Calculated properties

a hydrogen-like model (on r²SCAN's band mass) gives I_{Te} in Ga2SiTe [I-42d, #122] (remark: a hydrogen-like estimate) an E_C − E_D (HSE06) of 0.01 eV and a HSE06-calculated depth ΔE of the deepest defect level from the closer of E_c and E_v of 0.01 eV.

DFT-r2SCAN gives InMgCuTe3 [Cm, #8] a ΔH_f of -0.57 eV per atom.

an optimally tuned hybrid (PBE-based, with a spin-orbit correction) predicts that Ga2SeS [P-3m1, #164] has a computed energy difference ΔE_g between the smallest direct and fundamental band gaps using the optimally tuned (OT) hybrid of 0.10 eV.

r²SCAN+rVV10 predicts that a (111) slab of Ir5Sc3Si2 [P4/mbm, #127] has a workfunction of 4.28 eV.

r²SCAN+rVV10 predicts that MnGe2Se4 [C2/m, #12] has a maximum local magnetic moment of 4.42 Bohr magnetons, a net magnetization of 0.00 T and an energetic preference for ferromagnetism over the lowest-lying alternative ordering of -8 meV per magnetic atom.

DFT-r2SCAN predicts that AlMn5 [Cmmm, #65] (remark: the magnetic order is undecided) has a net magnetization of 0.33 Bohr magnetons per atom.

DFT-r2SCAN predicts that a (001) slab of ZrY2N3 [I4/mmm, #139] (remark: on (001), N next to Y, H to N) has a r²SCAN co-adsorption energy of adjacent NH3 fragments of -0.66 eV.

DFT-r2SCAN gives Al7AgSr2 [P4mm, #99] a crystal density of 3.58 g cm⁻³, a decomposition energy (negative if stable) of -10 meV per atom, an atomization energy per atom of 3.45 eV per atom and a DOS at E_F of 0.23 per eV per atom.

r²SCANh predicts that CuMg7Hg8O16 [C2/m] has a computed electronic band gap of 1.99 eV.

r²SCAN+rVV10 gives SnSiO3 [R-3] a ΔH_f of -2.37 eV per atom.

HSE06 with spin-orbit coupling where it matters, averaged at 300 K, over all directions gives Cd4HgSe5 [R3m, #160] an average hole effective mass (HSE06) of 0.65 m_0.

DD-RSH-CAM, as a correction to r²SCAN gives a (11-20) slab of Na2SiTeO6 [R3, #146] an E_vac − E_VBM (DD-RSH-CAM) of 9.93 eV and an E_vac − E_CBM (DD-RSH-CAM) of 2.35 eV.

r²SCAN+rVV10 gives thallium bismuth ditelluride [R-3m, #166] a V/N of 34.8 Å3/atom.

r²SCAN, with faces that a learned potential relaxed and DFT didn't gives AlCo4Fe [C2/m, #12] a formation energy of a 5 nm nanoparticle from MLIP-relaxed slabs (no DFT relaxation) of 0.025 eV per atom.

DFT-r2SCAN predicts that Al6CoFe5 [P2/m, #10] has a K_0 of 118 GPa.

r²SCAN+U gives UCrRbO6 [P2_1/c, #14] a maximum local magnetic moment of 0.80 Bohr magnetons, a net magnetization of 0.00 T and an energetic preference for ferromagnetism over the lowest-lying alternative ordering of -2 meV per magnetic atom.

r²SCAN+rVV10 predicts that Hf2CN4 [P-3m1, #164] has a ΔH_f of -1.34 eV per atom.

DFT-r2SCAN predicts that CuW7Ta24 [Fm-3m, #225] has a V/N of 17.3 Å3/atom.

DFT-r2SCAN gives a (210) slab of Tc2NbTa [Fm-3m, #225] a workfunction of 4.04 eV.

DFT-r2SCAN gives HfTi3Sb2 [I4mm] a ΔH_f of -0.55 eV per atom.

PET-OMATPES scaled to r²SCAN, in a cluster expansion on structures that the potential relaxed and DFT didn't predicts that Heusler AlNbCo2 [Fm-3m, #225] (pair: Al Nb) has an antisite fraction at 1000 K (MLIP cluster expansion scaled to DFT) of 0.0 % and an ordering energy ΔE_ord (CE of a machine-learned interatomic potential, with scaling to DFT) of 136 meV per atom.

DFT-r2SCAN gives Ir16ZnSi15 [Cm] a shear modulus of 100 GPa and a Young's modulus E of 262 GPa.

an optimally tuned hybrid with spin-orbit coupling gives AlInCu2SeS3 [P1, #1] a computed electronic band gap of 2.10 eV.

r²SCAN+rVV10 gives CuPtNa [Imma, #74] a V/N of 16.0 Å3/atom.